First-principles data

crystal, symmetry, case, functional, remark, result
solid Al2O3, R-3c, etch reaction 1/2 Al2O3(s) + 3 Hdmae(g) → Al(dmae)3(g) + 1.5 H2O(g) (dmae = 2-dimethylaminoethoxide), rev-vdW-DF2//r2SCAN+rVV10, only r2SCAN+rVV10 has a lab check's verdict, ΔE_overall per atom removed 0.57 eV
gas-phase proton-transfer reaction TaCl5 + H2O2 → Ta(OOH)Cl4 + HCl, -, -, transition-state theory with Eckart tunneling on r2SCAN-D4//ωB97X-D3(BJ), the same calculation in ωB97M-V missed its lab check on rates, "log10 rate constant (cm3 molecule-1 s-1, 100 °C, high-P limit) -14.1; log10 rate constant (cm3 molecule-1 s-1, 200 °C, high-P limit) -14.1; log10 rate constant (cm3 molecule-1 s-1, 300 °C, high-P limit) -14.0; log10 rate constant (cm3 molecule-1 s-1, 400 °C, high-P limit) -13.9"
amorphous SiO2 with 4.1×10¹⁴ OH/cm², -, "MoCl5 adsorbed on a full inhibitor layer of (3-aminopropyl)triethoxysilane (bound by APTES + H* → SiC7H18NO2* + C2H6O; 1.4 per nm²), 1.45 nm² cell, gas at 10 Pa", transition-state theory on rev-vdW-DF2//r2SCAN+rVV10, not checked against measurements; one patch of a glass that a learned potential made; the slab has a lower form; with estimated vibrations, "log10(θ) at adsorption-desorption equilibrium for the intact molecule, 400 °C, reactions ignored -8.9"
an isolated pair of neutral Ni and Hf atoms, -, "lowest electronic state found, relative to the separate atoms", scalar-relativistic CCSD(T), "not checked against measurements; lacks spin-orbit coupling, which matters here", pair interaction energy at an interatomic distance of 1 Å 128.4 eV; pair interaction energy at an interatomic distance of 1.1 Å 75.74 eV; pair interaction energy at an interatomic distance of 1.2 Å 44.24 eV; pair interaction energy at an interatomic distance of 1.3 Å 25.33 eV; pair interaction energy at an interatomic distance of 1.4 Å 13.85 eV; pair interaction energy at an interatomic distance of 1.6 Å 2.956 eV
a free-standing (011) film of 8 cation layers cut from polar orthorhombic (Pca21) Hf0.5Zr0.5O2, -, "polar axis c, Hf and Zr in alternate planes, with 2 × (O replaced by 2 F) on each face per 37 Å² cell", r2SCAN+rVV10, not checked against measurements, ECN of cation layer 1 from the P+ surface 5.5; ECN of cation layer 2 from the P+ surface 6.9; ECN of cation layer 3 from the P+ surface 6.5; ECN of cation layer 4 from the P+ surface 6.5; ECN of cation layer 5 from the P+ surface 6.4; ECN of cation layer 6 from the P+ surface 6.5
RhSi, Pnma, "anti-site disordering, long-range order parameter 0.76, where 1 is ordered and 0 random", GGA-PBEsol, "the lattice partly rebuilt itself on relaxing; a cell changed shape, which a film might not allow", N(E_F) 0.38 states/(eV atom); ΔE per atom with respect to the ideal crystal 0.224 eV atom⁻¹
clean AlN(10-10) surface, -, "F atom (in F4W; bonded to W, and to Al of the surface; one of 2 alike) of reacted WF6 (split into F4W (on Al and N) and 2 × F (on Al)), coverage 1.08 per nm²", HSE06 ΔSCF on r2SCAN+rVV10 geometries, "its lab check passed, but had no case like this; other products may be lower", fluorine 1s ionisation energy referred to the adsorbate-free surface's vacuum level after calibration against a single measured line 690.50 eV
elementary step Al(C2H5)3Cl* + Ti(CH3)Cl2* → Al(C2H5)2Cl* + Ti(C2H5)(CH3)Cl2* on the Al-terminated (110) surface of γ-TiAl, -, -, rev-vdW-DF2, this method missed its lab check, activation barrier from reactants adsorbed at infinite separation 0.31 eV
Ge (Fd-3m) with Sn on 3.12% of the Ge sites (1.4×10²¹ cm⁻³), -, "periodic array of neutral dopants, at the undoped r2SCAN lattice, no spin-orbit coupling, conduction band edge taken at L", HSE06 on r2SCAN geometries, not checked against measurements, energy of the lowest split conduction-band-edge level in the doped crystal relative to the undoped edge -0.009 eV; spectral weight of the lowest CBM-derived level 74 %; energy shift on doping of the second-lowest component of the split conduction band minimum 0.189 eV; Bloch spectral weight of the next-to-lowest level of the split CB edge 23 %
amorphous indium-zinc oxide (2:1 In:Zn), -, "Zn atom (bonded to 4 O at 1.94 to 2.07 Å), defect-free, quenched sample 2", HSE06 on r2SCAN geometries, such values missed their lab check; a learned potential made the glass, ⁶⁷Zn quadrupolar coupling constant C_Q 17.8 MHz
AlMe3-adsorbed Si(111) slab with one H atom on each top Si atom, -, "coverage 0.87 per nm², intact", r2SCAN+rVV10, -, minimum Al-H distance between adsorbate Al and surface H 2.08 Å
the aqueous cleavage of the Si-O bond of Si(CH3)3-OSi(OH)3 (a cluster model of a silylated oxide or low-k film) by acid hydrolysis with H3O⁺, -, "3 further explicit waters, etchant at 1 mol/L, direct path with no adduct", ωB97M-V/SMD//B3LYP-D4, "this method missed its lab check; probably too high, as the hydronium must stay beside the bond", "relative Gibbs energy of the pre-reactive complex (25 °C, separated reactants as zero) 25.7 kJ mol⁻¹; Gibbs energy of the transition state relative to the separated reactants (Si-O forms, Si-O breaks and H transfer, 25 °C) 93.3 kJ/mol; G(product complex) − G(separated reactants) at 25 °C 46.0 kJ mol⁻¹"
reaction IrOF4(g) → IrOF3(g) + F(g), -, -, r2SCAN-D4//ωB97X-D3(BJ), not checked against measurements, ΔE_diss(0 K) 2.90 eV
bare Mo(110), -, "N atom (bonded to 2 C and Ta, and to Mo of the surface; one of 3 alike) of intact adsorbed Ta(NMe2)5, coverage 0.89 per nm²", r2SCAN ΔSCF on r2SCAN+rVV10 geometries, "its lab check passed, but had no case like this; partly dissociated, with a bond stretched by over 18%; at best metastable, as a reacted form is lower", "N 1s core-level binding energy (CLBE, Fermi-level reference, aligned to one measured peak) 398.55 eV"
fluorinated anatase TiO2 (101) slab with 10.3 F atoms per square nanometre, -, "reaction Ti* + 4 F* + 3 SiCl4(g) → Ti vacancy + TiFCl3(g) + 3 SiFCl3(g) at a top Ti atom (originally bonded to 4 O and 2 F), 1.16 nm² cell", RPBE//r2SCAN+rVV10, r2SCAN+rVV10 missed its lab check on which materials etch, ΔE_overall per atom removed 0.55 eV
anatase TiO2 co-doped with 1 In on Ti and 1 F on O sites per 8 formula units, -, "lowest arrangement found, stress-free, space group Cmm2, the ideal anatase cell's axes a ≤ b", DFT-LDA, not checked against measurements, a-axis lattice constant 3.751 Å; b-axis lattice constant 3.762 Å; unit-cell dimension c 9.862 Å; V per formula unit 34.79 Å³
gas-phase dissociative electron attachment e⁻ + SiH2(NsBu2) → SiH(NsBu2) + H⁻, -, -, r2SCAN-D4//ωB97X-D3(BJ), not checked against measurements, "E_th (thermochemical, 0 K) 1.66 eV"
splitting of surface-bound Mo(NH2)(PF3) into surface-bound Mo(NH)(PF3) and one hydrogen adatom on the (001) face of beta-Mo2N terminated by molybdenum and nitrogen, -, -, RPBE//rev-vdW-DF2, this method puts whole depositions too far uphill, reaction energy at infinite separation of the adsorbed species 0.09 eV
gaseous HfF(OH)3, -, name: fluorotrihydroxohafnium, ωB97M-V//ωB97X-D3(BJ), not checked against measurements, vertical ionization potential 11.53 eV; adiabatic ionisation energy 10.94 eV
single-atom Na on a free-standing graphene monolayer with a C divacancy, -, -, r2SCAN+rVV10, this method missed its lab check, "adsorption energy at the most stable site, relative to the isolated atom (positive = bound) 2.03 eV; energy of the transition state for crossing the sheet, with the free atom as zero 2.04 eV; energy of the Na atom at its global minimum site, bulk Na as reference -0.89 eV; E_TS for penetration vs. bulk Na 3.17 eV; energy of the lowest-energy site referenced to the adatom on the pristine sheet -1.10 eV; transition-state energy for passing through the sheet, relative to an adatom on the pristine sheet 2.97 eV"
attack of aqueous NH3 on Si(SiH3)3–H (molecular model of Si) with Si–H bond rupture, -, "3 further explicit waters, etchant at 1 mol/L, an alternative to the lowest path found, direct path with no adduct", ωB97M-V/SMD//B3LYP-D4, this method missed its lab check, "ΔG‡(25 °C, largest rise from reactants or any earlier minimum) 164.0 kJ mol⁻¹"
N2OSi2, Cmc21, "V_O-V_Si associate, charge -3, spin 1/2, about C1 symmetry, nucleus: O with 2 Si at 1.63 Å, 3.83 Å from the atom with the most spin", HSE06 hybrid DFT, -, isotropic part of the ¹⁷O hyperfine tensor -4.98 MHz; ¹⁷O axial hyperfine parameter b with A∥ = a + 2b -0.42 MHz; ¹⁷O quadrupole coupling constant -5.44 MHz; asymmetry parameter of the electric-field-gradient (EFG) tensor 0.06; local spin population from Voronoi analysis 0.003 electrons; s contribution to the site's PAW-sphere spin magnetisation 0.001 electrons
fcc Cu(111) / Pnma Ru2Si(010) junction, -, "listed from the bottom up, matched at 20:3 surface cells, strained by up to 1.8%, each crystal's close-packed rows turned from the last one's by 2°", GGA-PBEsol, the same calculation in r2SCAN missed its lab check; an idealized interface, work of adhesion between lower Cu and upper Ru2Si 3.10 J/m2
pair of neutral Mo and W atoms in vacuum, -, "lowest electronic state found, relative to the separate atoms", scalar-relativistic ωB97M-V, "not checked against measurements; lacks spin-orbit coupling, which matters here", pair interaction energy at an interatomic distance of 1.1 Å 126.9 eV; pair interaction energy at an interatomic distance of 1.2 Å 74.21 eV; pair interaction energy at an interatomic distance of 1.3 Å 42.05 eV; pair interaction energy at an interatomic distance of 1.4 Å 22.40 eV; pair interaction energy at an interatomic distance of 1.5 Å 10.61 eV; pair interaction energy at an interatomic distance of 1.6 Å 3.800 eV
amorphous InGaZnO4 (cooled at 3 K/ps), -, "O atom (bonded to 1 In, 2 Ga and 1 Zn at 1.89 to 2.45 Å), defect-free, quenched sample 4", HSE06 on r2SCAN geometries, such values missed their lab check; a learned potential made the glass, ¹⁷O C_Q 3.21 MHz
AlRh, Pm-3m, "C_i, most stable site, C next to 2 Al and 4 Rh", r2SCAN meta-GGA, "rough, from a coarse k-mesh", trace of the relaxation volume tensor 11.5 Å³
Al(N(CH3)2)2* + TiF4* → Al(N(CH3)2)2F* + TiF3* on the Al-terminated Al3Ti(110) surface, -, -, rev-vdW-DF2, this method puts whole depositions too far uphill, reaction energy at infinite separation of the adsorbed species 0.38 eV
pair of neutral Ar and Mn atoms in vacuum, -, "lowest electronic state found, classical scattering by the repulsive part of the potential, by centre-of-mass energy", scalar-relativistic MP2, not checked against measurements, transport cross-section σ_tr at E = 100 eV 3.18 Å²; transport cross-section σ_tr at E = 300 eV 1.83 Å²; transport cross-section σ_tr at E = 1000 eV 0.946 Å²; transport cross-section σ_tr at E = 3000 eV 0.442 Å²
"thermal ALD of IrAl on Al/Ir-terminated IrAl(110) from Ir(acac)3, then AlCl3, then H2", -, "doses: 10 Pa for 2 s then 100 Pa for 10 s then 100 Pa for 10 s, with 5 s purges, acac: acetylacetonate", a mean-field microkinetic model on optB88-vdW//rev-vdW-DF2 (worse than guessing on published processes), "this model missed its lab check; the model has no sink for the precursor's carbon, so any that stays limits growth; no growth of IrAl, with solid Al2O3 favoured; that may be false, as this functional puts deposition too far uphill; not yet steady", net per-cycle Al growth at 200 °C 0.0095 atoms/nm²; net per-cycle Ir growth at 200 °C 0.0080 atoms/nm²; net per-cycle Al growth at 300 °C 0.0085 atoms/nm²; net per-cycle Ir growth at 300 °C 0.0085 atoms/nm²
Ru(0001) with no preadsorbed species, -, "band of the C-H stretch of CH3 bonded to Ru and Si (the 3rd highest in wavenumber of 3 such; one mode per cell) at the reacting site before the step Cl* + SiMe3* → SiMe3Cl (earlier: SiMe3Cl dissociates at its bond to Cl), 1.0 nm² cell", GGA-PBEsol, such values missed their lab check in r2SCAN+rVV10, vibrational frequency in the harmonic approximation 2358 1/cm
amorphous HfO2 with 6.7×10¹⁴ OH/cm², -, "reaction O-H* + Hf(NMe2)4 → O-Hf(NMe2)3* + HNMe2 (Hf(NMe2)4 = tetrakis(dimethylamido)hafnium) at a full inhibitor layer of methanesulfonic acid (bound by MeSO3H + OH* → CH3SO3* + H2O; 4.2 per nm²), less one molecule per cell,, 1.19 nm² cell, gas at 10 Pa", transition-state theory on optB88-vdW//r2SCAN+rVV10, not checked against measurements; an unconfirmed saddle; one patch of a glass that a learned potential made; the reference layer relaxed to a lower form; with estimated vibrations, Arrhenius activation energy for reaction from the adsorbed state (250 °C) 0.42 eV; base-10 logarithm of the unimolecular rate constant from the adsorbed state in s⁻¹ at 250 °C 3.9; log10 of the reaction probability at 250 °C -5.7
the third intermediate in the aqueous cleavage of the Si-N bond of Si(NH2)3-NHSi(OH)3 (a cluster model of silicon nitride) by HF2⁻, -, "3 further explicit waters, etchant at 1 mol/L, associative path; at this point: adduct", B3LYP-D4/C-PCM, -, Si–N_LG distance (LG: leaving group) 2.083 Å; silicon–fluorine distance in the new bond 1.717 Å; entering group–reaction centre–leaving group bond angle 179 degrees